Calculated properties

(0001)-oriented hexagonal La2O3 with a hydroxylated surface carrying 10.0 OH sites per nm², surface O atom (bonded to 3 La, and to Hf of the adsorbate; 0.3 Å below the adsorbate-free surface's top heavy atom) beside the adsorbed product of the step O-Hf(NEtMe)3* + H2O → O-Hf(NEtMe)2(OH)* + HNEtMe (earlier: Hf(NEtMe)4 binds at O-H and loses NEtMe as HNEtMe), at a coverage of 0.83/nm² | r²SCAN+rVV10 (remark: one of several forms of this termination; the surface is metastable, as it has a lower form; the product may have lower forms) | min. O-La bond distance 2.36 Å | largest bond length d(O–La) 3.08 Å | distance from surface O to the bonded Hf atom of the adsorbate 1.99 Å